DFT results

With RPBE//rev-vdW-DF2, we obtain for the reaction Ru(C2H5)Cp(CO)2* → Ru(C2H5)(CO)2* + (Cp)* on Ru(0001) precovered with 1.9 (Cp) per nm² (slab area 1.59 × 10⁻¹⁴ cm² per cell) (remark: DFT didn't follow the whole path; the clean surface's value is doubtful; it binds differently on the clean surface) a ΔE_a,app (covered − clean), with gas-phase reference states of 1.10 eV.